At the transition-state theory on optB88-vdW//r2SCAN+rVV10 level, the reaction Ru(EtCp)2 → C14H17Ru* + H* (by C-H scission, with the H going to the surface's O; Ru(EtCp)2 = bis(ethylcyclopentadienyl)ruthenium) at a full inhibitor layer of butanethiol (bound by BuSH → C4H9S* + ½ H2; 5.7 per nm²) on ruthenium (0001) surface with an ordered (2×2) oxygen adlayer in hcp hollows at 1/4 monolayer coverage (1.76 nm² cell, gas at 10 Pa) (remark: not checked against measurements; from a constrained structure, not a true saddle; the inhibitors move aside, over an unknown barrier; with estimated vibrations) shows an activation energy for reaction out of the adsorbed state from the Arrhenius equation at 250 °C of 4.95 eV, a log10 k_fwd (k_fwd in s⁻¹, adsorbed reactant) at 250 °C of -34.2 and a log10 of the reactive uptake coefficient at 250 °C of -47.2.
According to transition-state theory on r2SCAN+rVV10, the reaction O-[C3H9Si]* + MoO2Cl2 → O-MoOCl2(O[C3H9Si])* at a full inhibitor layer of (dimethylamino)trimethylsilane (bound by SiMe3(NMe2) + H* → SiC3H9* + C2H7N; 3.1 per nm²), less one molecule per cell, on hydroxylated (-111) surface of monoclinic HfO₂ with terminal and bridging OH coverages of 2.3 and 2.3 nm⁻², respectively (1.31 nm² cell, gas at 10 Pa) (remark: not checked against measurements; a higher saddle may lie on the way; the reference layer relaxed to a lower form; with estimated vibrations) has an activation energy for reaction out of the adsorbed state from the Arrhenius equation at 400 °C of 0.88 eV, a log10(ν / s⁻¹) of the reaction out of the adsorbed state at 400 °C of 13.2, a log10 k_fwd (k_fwd in s⁻¹, adsorbed reactant) at 400 °C of 6.6, a log10 of the rate constant of the reverse reaction in s⁻¹ at 400 °C of 6.6 and a log10 of the site-normalised forward rate (s⁻¹) at 400 °C, reverse step neglected of 4.2.